At the PET-OMat-S (machine-learned potential) level, triclinic K2InBiI4Br2 (P1) shows a formation energy of -1.10 eV/atom. According to HSE06, hexagonal Au3Ni (P63/mmc) has a formation energy of 0.14 eV/atom.